r2SCAN meta-GGA gives Mn diffusion along the Σ17 (410)[001] symmetric tilt grain boundary in fcc Cu (remark: this method missed its lab check) a migration barrier of the pair of substitutional Mn and a vacancy on Cu sites (along [001]) of 1.01 eV and a migration barrier of the pair of substitutional Mn and a vacancy on Cu sites (along [1-40]) of 1.58 eV.